First-principles data

Calculations on Ni2NdGe2 (space group I4/mmm) with PET-OMat-S (machine-learned potential) yield a formation energy from the elements of -0.69 eV per atom.
Calculations on a Sb dopant on a Mo site (Sb<sub>Mo</sub>) (site 1 of 2) in Mo<sub>2</sub>VSnS<sub>8</sub> (space group P3m1) (site fraction 1/6) with vdW-DF-cx yield a density of states N(E) averaged over approximately E<sub>F</sub> ± 0.4 eV of 0.299 states/eV per atom, a spin polarization near E<sub>F</sub> of -16.93 %, a total magnetic moment per cell of 2.303 μB and a maximum local spin moment of 0.846 μB.
Calculations on a N dopant on a Si site (N<sub>Si</sub>) (site 2 of 4) in SnSi<sub>2</sub> (space group P2/m) (site fraction 1/16) with r2SCAN (remark: doubtful: the moment doesn't fit the electron count, so bands are partly filled on this k-mesh) yield a theoretical highest occupied to lowest unoccupied eigenvalue gap of 0.000 eV.
Calculations on a sheet of SnZnSSe (space group P3m1) (1 layer) with GLLB-SC yield a reciprocal of the direction-averaged inverse hole effective mass of 2.138 mₑ.
With mBEEF, we obtain for a (10-10)-oriented film of ScZr<sub>8</sub> (t<sub>film</sub> ≈ 7 Å, surface ∥ parent {11-20}_hex, Ta replacing the outermost Zr) a density of states N(E) averaged over approximately E<sub>F</sub> ± 0.2 eV of 1.820 states/eV per atom.
With HSE06, we obtain for the (001) surface of Rh4InSn6 (space group I-42m) (4.8 Å film) a density of states N(E) averaged over approximately E<sub>F</sub> ± 0.2 eV of 0.400 states/eV per atom.
With r2SCAN, we obtain for a VNiGe(010) slab (space group P2<sub>1</sub>/m) (slab thickness = 6.1 Å) a nearest-neighbor distance averaged over all atoms of 2.384 Å, a slab thickness d between the centres of the outermost atoms of 4.293 Å and a smallest interatomic separation of 2.306 Å.
Calculations on SrAgTaS<sub>4</sub> (space group P2<sub>1</sub>/m) with WC (remark: doubtful: it includes the strain energy of another functional's geometry) yield a formation energy from the elements of -1.04 eV per atom.
With PET-OMat-S+D3(BJ) (machine-learned potential), we obtain for Sb substituting for Pt (next to 6 S) in a sheet of Pt3SeS5 (1 in 9) a ΔE<sub>sub</sub> of 0.24 eV.
Calculations on the (100) surface of InBi3Te4 (space group I4/mmm) (9.6 Å film) with r2SCAN+D4 yield a density of states N(E) averaged over approximately E<sub>F</sub> ± 0.2 eV of 0.422 states/eV per atom.
With HISS, we obtain for an AcSCl(110) slab (space group F-43m) (slab thickness = 7.4 Å) a theoretical band-gap energy of 4.23 eV.
Calculations on a CsTl<sub>2</sub>NbTe<sub>4</sub>(100) slab (space group I-42m) (slab thickness = 12.3 Å) with HISS yield a theoretical band-gap energy of 1.96 eV.
With r2SCAN+rVV10, we obtain for a Cu dopant on a Li site (Cu<sub>Li</sub>) (site 1 of 3) in Li<sub>7</sub>TaO<sub>6</sub> (space group R3) (site fraction 1/28) a ΔE<sub>sub</sub> of 3.77 eV.
With r2SCAN, we obtain for a B dopant on an Al site (B<sub>Al</sub>) (site 1 of 2) in In<sub>3</sub>AlN<sub>4</sub> (space group Pm) (site fraction 1/4) a cell length a of 5.487 Å, a cell length b of 3.456 Å, a cell length c of 11.85 Å, an average of the 4 shortest interatomic distances from the doping site of 1.857 Å and a volumetric strain based on volume per atom of -0.878 %.
With HSE06+D3(BJ), we obtain for a neutral vacancy on the Sn sublattice (V<sub>Sn</sub>) (site 2 of 2) in TaSn<sub>3</sub>S<sub>8</sub> (space group P-3m1) (supercell of 36 atoms) a density of states N(E) averaged over approximately E<sub>F</sub> ± 0.4 eV of 0.378 states/eV per atom.
Calculations on a ScMnRuSi<sub>2</sub>(100) slab (space group I-4m2) (slab thickness = 3.9 Å) with r2SCAN+rVV10 (remark: doubtful: it includes the strain energy of another functional's geometry) yield a surface energy γ of 2.15 J/m^2.
Calculations on a TaW<sub>2</sub>Mo<sub>8</sub>(110) slab (space group C2/m) (slab thickness = 12.4 Å) with HSE06 yield a density of states N(E) averaged over approximately E<sub>F</sub> ± 0.2 eV of 0.521 states/eV per atom.
With PBEsol, we obtain for MgLi<sub>2</sub>SiSe<sub>2</sub>S<sub>2</sub> (space group C2) a bulk modulus B<sub>0</sub> of 42 GPa.
With WC, we obtain for a Hf<sub>3</sub>Zn<sub>2</sub>(110) slab (space group P4/mmm) (slab thickness = 4.6 Å) a density of states N(E) averaged over approximately E<sub>F</sub> ± 0.2 eV of 1.159 states/eV per atom.
With SG4, we obtain for Sr<sub>4</sub>PdAu<sub>7</sub>Sn<sub>2</sub>Ge<sub>6</sub> (space group I-42m) (remark: doubtful: it includes the strain energy of another functional's geometry) a formation energy from the elements of -0.56 eV per atom.
With r2SCAN, we obtain for Mn<sub>3</sub>CoIr<sub>2</sub>Si<sub>6</sub> (space group C2/m) a transverse sound velocity v<sub>t</sub> of the polycrystalline aggregate of 3.095 km/s and an elastic Debye temperature θ<sub>D</sub> of 460.4 K.
With LDA+U, we obtain for a Bi dopant on a Pt site (Bi<sub>Pt</sub>) in Ca<sub>7</sub>CuPt<sub>2</sub>O<sub>12</sub> (space group C2) (site fraction 1/4) a total magnetic moment per cell of 1 μB and a maximum local spin moment of 0.571 μB.
Calculations on the (110) surface of Ru4IrNiAl4 (space group P4mm) (8.3 Å film) with PBEsol yield a work function φ of 4.96 eV.
Calculations on the (100) surface of NbCoGe (space group Pnma) (9.4 Å film) with HSE03 yield a work function φ of 4.71 eV.
With r2SCAN+D3(BJ)-ATM+SOC, we obtain for a Hf dopant on a Zr site (Hf<sub>Zr</sub>) (15-fold site) in Zr<sub>5</sub>Ge<sub>3</sub> (space group P6<sub>3</sub>/mcm) (site fraction 1/20) a density of states N(E) averaged over approximately E<sub>F</sub> ± 0.4 eV of 0.495 states/eV per atom.
With r2SCAN, we obtain for a neutral vacancy on the F sublattice (V<sub>F</sub>) in CsNaPbF<sub>6</sub> (space group P312) (27-atom supercell, elemental reference states) a ΔE<sub>f</sub> of 3.35 eV.
Calculations on the (100) surface of Sr2PtZn (space group P21/m) (17.3 Å film) with r2SCAN yield a work function φ of 2.98 eV.
Calculations on a 2D form of MgSnAt<sub>4</sub> (space group C2/m) (number of layers: 2) with vdW-DF-cx yield a VBM depth below vacuum of 5.27 eV.
With r2SCAN, we obtain for a CsLiI<sub>2</sub>(001) slab (space group Immm) (slab thickness = 8.6 Å) a VBM depth below vacuum of 5.87 eV.
With r2SCAN, we obtain for Mg<sub>4</sub>La<sub>2</sub>PtAg (space group Amm2) a V/N of 24.4 Å³/atom.
Calculations on a neutral Ru-on-Ge antisite in YRu2GeC (space group Cmcm) (30-atom cell, from the pure elements) with PBEsol yield a ΔE<sub>f</sub> of 1.49 eV.
Calculations on a Sc<sub>3</sub>Zn<sub>4</sub>Si<sub>2</sub>(10-10) slab (space group P-62m) (slab thickness = 16.7 Å) with HISS yield a density of states N(E) averaged over approximately E<sub>F</sub> ± 0.2 eV of 0.253 states/eV per atom.